C6H3ClF5N (space group No. 2) / r2SCAN+rVV10 / conduction-band effective mass 0.76 m0
TiRhPtCu (space group No. 47) / r2SCAN / absorptive part ε2 of the interband dielectric function averaged from 800 to 2500 nm 25
Li2SO4 (space group Cmcm) / r2SCAN shifted to the HSE06 gap / a-axis refractive index at 589 nm 1.61 / index of refraction for b-polarized light (589 nm) 1.62 / index of refraction along c at a wavelength of 589 nm 1.61 [measured: Li2SO4 (monoclinic): refractive index = 1.465 (at 589 nm, single value); Li2SO4 (phase not stated): refractive index = 1.465 (single value listed)]
RbAuNpTe3 (space group No. 63) / HSE06 / theoretical VBM–CBM gap 1.04 eV